Calculated properties

Formula & Space group & Theory & Result & expt. \\
\hline
D019 TiAl3 & - & DFT-r2SCAN & density 3.432 g/cm³; mean distance to the nearest neighbour 2.758 Å; lattice constant a 5.546 Å; lattice constant c 4.679 Å; mean distance from Al to its 12 nearest neighbours 2.803 Å & TiAl3 (I4/mmm): density = 3.36 g/cm³ \\
orthorhombic Zr2CuAl & No. 47 & DFT-r2SCAN & density 6.259 g/cm³; mean distance to the nearest neighbour 2.832 Å; lattice constant a 3.176 Å; lattice constant b 3.977 Å; lattice constant c 5.733 Å; mean distance from the Cu site to its 12 nearest neighbours 2.943 Å & - \\
monoclinic Ta2Cu & No. 11 & DFT-r2SCAN & density 14.77 g/cm³; mean distance to the nearest neighbour 2.665 Å; lattice constant a 2.779 Å; lattice constant b 4.566 Å; lattice constant c 7.560 Å; β of the conventional cell 94.37 ° & - \\
tetragonal ordered MgSn0.5Ge0.5As2 & No. 82 & DFT-r2SCAN & density 4.289 g/cm³; mean distance to the nearest neighbour 2.507 Å; lattice constant a 6.017 Å; lattice constant c 11.54 Å; mean distance from Ge to its 4 nearest neighbours 2.441 Å; mean distance from Sn to its 4 nearest neighbours 2.617 Å & - \\
arsenopyrite-type FeAsTe & - & DFT-HSE06 & density 8.117 g/cm³; mean distance to the nearest neighbour 2.392 Å; lattice constant a 6.154 Å; lattice constant b 6.109 Å; lattice constant c 6.179 Å; β of the conventional cell 114.5 ° & density = 7.98 g/cm³ (arsenopyrite type, 298 K, X-ray density) \\
RbCdPO4 & I-4 & DFT-r2SCAN & density 3.654 g/cm³; mean distance to the nearest neighbour 1.812 Å; lattice constant a 5.768 Å; lattice constant c 8.002 Å; mean distance from the Rb site to its 4 nearest neighbours 2.817 Å & - \\
Ta4Rh3Au & I4/mmm & DFT-r2SCAN & density 16.02 g/cm³; mean distance to the nearest neighbour 2.823 Å; lattice constant a 5.655 Å; lattice constant c 7.972 Å; mean distance from Rh to its 12 nearest neighbours 2.824 Å; mean distance from Au to its 12 nearest neighbours 2.824 Å & - \\
orthorhombic Co3Cd2B2 & No. 65 & DFT-r2SCAN & density 8.463 g/cm³; mean distance to the nearest neighbour 2.246 Å; lattice constant a 2.956 Å; lattice constant b 19.96 Å; lattice constant c 2.814 Å; mean distance from the Cd site to its 14 nearest neighbours 2.902 Å & - \\
hexagonal LuLiO2 & No. 194 & DFT-r2SCAN & density 6.267 g/cm³; mean distance to the nearest neighbour 1.887 Å; lattice constant a 3.379 Å; lattice constant c 11.47 Å; mean distance from the Li site to its 2 nearest neighbours 1.770 Å & - \\
monoclinic In2BNAs2 & No. 8 & DFT-r2SCAN & density 6.008 g/cm³; mean distance to the nearest neighbour 1.971 Å; lattice constant a 12.15 Å; lattice constant b 3.716 Å; lattice constant c 5.427 Å; β of the conventional cell 114.2 ° & - \\
SrPb2SnO & P4/mmm & DFT-r2SCAN & density 8.223 g/cm³; mean distance to the nearest neighbour 2.716 Å; lattice constant a 5.110 Å; lattice constant c 4.924 Å; mean distance from Sr to its 2 nearest neighbours 2.462 Å; mean distance from Pb to its 2 nearest neighbours 2.555 Å & - \\
LaInGe2 & P-3m1 & DFT-r2SCAN & density 6.577 g/cm³; mean distance to the nearest neighbour 2.805 Å; lattice constant a 4.462 Å; lattice constant c 11.69 Å; mean distance from Ge to its 3 nearest neighbours 2.653 Å & - \\